DFT results

Calculations on Ca3Sc3Ge2TaO14 (P321) (at the lattice parameters of Ca3Sc3Si2TaO14) with PBEsol yield a m_e* of 0.57 m_0.